Simulation summary

Calculations on LiCdRuF$_{6}$ (space group P-31c) with r²SCAN yield an electron density-of-states effective mass of 25 m0, a conduction band effective density of states N$_{c}$ at 300 K of 3.1e+21 cm⁻³, an energy offset of the next same-spin conduction band of 0.00 eV, an energy distance to the bottom of the conduction band of opposite spin of 1.20 eV, a hole effective mass of 17 m0 and a m*$_{DOS}$,h of 14 m0.
With r2SCAN+U, we obtain for CdNi$_{2}$TeO$_{6}$ (space group R3) an electron density-of-states effective mass of 0.32 m0, a conduction band effective density of states N$_{c}$ at 300 K of 4.5e+18 cm⁻³, an energy offset of the next same-spin conduction band of 1.97 eV, an energy distance to the bottom of the conduction band of opposite spin of 0.00 eV, a hole effective mass of 5.9 m0 and a m*$_{DOS}$,h of 9.4 m0.
Calculations on Ba$_{2}$BiBr (space group R-3m) with r2SCAN+rVV10 yield an electron density-of-states effective mass of 1.0 m0, a conduction band effective density of states N$_{c}$ at 300 K of 2.5e+19 cm⁻³, a spacing of the two lowest CBs of 1.84 eV, a hole effective mass of 1.7 m0, a m*$_{DOS}$,h of 3.0 m0 and a VB effective density of states at 300 K of 1.3e+20 cm⁻³.
With r2SCAN+U, we obtain for Sr2FeGe2O7 (space group P21212) an electron density-of-states effective mass of 0.44 m0, a conduction band effective density of states N$_{c}$ at 300 K of 7.3e+18 cm⁻³, an energy offset of the next same-spin conduction band of 1.65 eV, a m*$_{DOS}$,h of 19 m0, a VB effective density of states at 300 K of 2e+21 cm⁻³ and a VB1–VB2 splitting in the spin channel of the VBM of 1.75 eV.